Simulation summary

hexagonal La2O3 in P-3m1, Hf on La's site next to interstitial O, in its lowest form at each charge
functional: HSEsol
remark: not checked against measurements
lowest principal value of the elastic dipole (positive if it expands the crystal) (charge +1, Fermi level at the valence band top): -4.0 eV
middle principal value of the elastic dipole (positive if it expands the crystal) (charge +1, Fermi level at the valence band top): -0.9 eV
highest principal value of the elastic dipole (positive if it expands the crystal) (charge +1, Fermi level at the valence band top): 8.7 eV

initially bare 4H-SiC(112̄0) after adsorption of 1.9 I per nm², 1.07 nm² surface cell
functional: HSE06//r²SCAN+rVV10
remark: r2SCAN+rVV10 missed its lab check on level shifts
shift of the vacuum level from the unmodified surface (against the potential deep in the slab): -0.12 eV

(2×1)-reconstructed Si₀.₅Ge₀.₅(100) with each dimer atom capped by a single H, C atom (in C2H6In; bonded to 3 H and In; one of 2 alike) of the adsorbed product of the step Si-H* + InMe3 → Si-InMe2* + CH4, adsorbed at an areal density of 0.82/nm²
functional: HSE06 ΔSCF on r²SCAN+rVV10 geometries
remark: its lab check passed, but had no case like this; one random arrangement of the alloy; the product may have lower forms
core-level C 1s binding energy (from the vacuum level of the adsorbate-free surface, calibrated to one measured line): 288.17 eV

β-Ga2O3 in C2/m, Be on Ga's site next to Cl on O's site, charge +1, spin 1/2, on the Ga site with 4 O at a mean 1.84 Å and the O site with 3 Ga at a mean 1.91 Å, about C1 symmetry, nucleus: Ga with 4 O at 1.81 to 1.89 Å, 3.16 Å from the atom with the most spin
functional: hybrid DFT (HSE06)
remark: the isotropic part lacks core polarization
isotropic ⁶⁹Ga hyperfine coupling a: -34.0 MHz
axial ⁶⁹Ga hyperfine coupling b (A∥ = a + 2b): 0.59 MHz

SiO2 on Si(001) (model 2), Si dangling bond (backed by three Si, a model of the Pb1 centre) near the interface, 1.1 Å into the Si from interface 2, total charge 0, reaction: Si• + H2 → Si-H + H
functional: r²SCAN+rVV10
remark: one path at one site in one model; the same calculation in HSE06 missed its lab check
reaction energy from separated reactants to separated products: 1.32 eV

HfZrO4 in Cmmm, Ag on Zr's site, with the pure elements as reservoirs
functional: hybrid DFT (HSE06)
remark: a hybrid suits this metal reservoir poorly; not checked against measurements
formation energy with Fermi level at valence band top (charge -3): 18.93 eV

rhodium silicide in Pnma, No. 62, Ag substituting for Si (Ag_Si), chemical potentials bounded by the elemental phases or spontaneous vacancy formation, competing compounds not considered
functional: optB86b-vdW on r²SCAN geometries
remark: not checked against measurements
solution energy (Rh-rich, Ag from bulk Ag): 1.70 eV
solution energy (Si-rich, Ag from bulk Ag): 3.27 eV

the second transition state in the aqueous cleavage of the Ga-O bond of Ga(OH)2(H2O)-OZn(OH)(H2O)2 (a cluster model of an oxide of In, Ga, Zn or Sn, such as IGZO or ITO) by HF with H3O⁺, 3 further explicit waters, etchant at 1 mol/L, its parts already together, a path on which the metal first binds the new group; at this point: Ga-O breaks and 2 H transfers
functional: ωB97M-V/SMD//B3LYP-D4
Ga-O Wiberg bond order (bond to the leaving group): 0.32
intrinsic atomic orbital charge on the central Ga: 1.35 e
intrinsic atomic orbital charge on the leaving O: -0.86 e